Computed values

Formula; Symmetry; Theory; Real part of the relative permittivity at 633 nm; Imaginary permittivity ε″ at 633 nm
La2NiSn3; Pmm2; r2SCAN; 1.1; 16
BaPt2SbAs; P21/m; r2SCAN; -5.0; 12
Sr2Au6Al3; R-3c; r2SCAN; -8.0; 16
MgAg2Au2Ga; Pmc21; r2SCAN; -20; 13